Simulation summary

We ran ωB97M-V/SMD//B3LYP-D4 with no outer waters on [Fe(C2O4)3]3− in water (distorted octahedral, sextet, ligand bound by 6 carboxyl O; ligand, in any protonation state: oxalate) and found that its Wiberg bond order from Fe to the ligand's carboxyl O is 0.28.
When the [Fe(C3H7NO2)(OH)(H2O)4]2+ cation in aqueous media (octahedral, sextet, ligand bound by 1 carboxyl O, protonated at amine N; ligand, in any protonation state: β-alaninate) is calculated with ωB97M-V/SMD//B3LYP-D4 with no outer waters, the Wiberg bond order from Fe to the ligand's carboxyl O is 0.23, the Wiberg bond order from Fe to hydroxide is 0.67, the lowest Wiberg bond order from Fe to water is 0.19 and the highest Wiberg bond order from Fe to water is 0.24.
We ran ωB97M-V/SMD//B3LYP-D4 with no outer waters on aqueous [Fe(C4H5O6)(H2O)4]²⁺ (octahedral, sextet, ligand bound by 1 alcohol OH and 1 carboxyl O, protonated at alcohol O, carboxyl O and coordinated alcohol O; ligand, in any protonation state: L-tartrate) and found that its Wiberg bond order from Fe to the ligand's carboxyl O is 0.45, its Wiberg bond order from Fe to the ligand's alcohol OH is 0.20, its lowest Wiberg bond order from Fe to water is 0.23 and its highest Wiberg bond order from Fe to water is 0.26.